Computed values

derived from AMSET without the carriers' screening of phonons (r2SCAN's bands fitted to HSE06's, with spin-orbit coupling), and from the phonons' Boltzmann equation (r2SCAN) predicts that Mg2InPN4 in Pmn21 has a peak p-type ZT at 900 K with the lattice thermal conductivity scaled from 300 K of 0.0338.

r2SCAN predicts that Y2B4C in Immm has a bulk modulus B0 of 165 GPa.